DFT results

* Mn2IrO4 (#74), Imma-ordered, unlike-pair fraction 62%: DFT-LDA (remark: not the ground state) density of states within about 0.4 eV of the Fermi level 0.635 states/eV per atom, spin polarisation near the Fermi level -31.97 %, largest spin moment on one atom 4.176 μB